First-principles data

With r2SCAN, we obtain for trigonal Hg6S2Se3Te (space group P3m1) (-1% (0001) biaxial strain) a lattice constant a of 4.311 Å, a lattice constant c of 21.61 Å, a density of 7.792 g/cm³, a mean distance to the nearest neighbour of 2.627 Å, a shortest distance from Te to its first shell of neighbours of 2.781 Å and a longest distance from Te to its first shell of neighbours of 2.828 Å.
Calculations on a two-dimensional crystal of Hf2S3Se3Ti with PBE yield an electron affinity of 5.27 eV.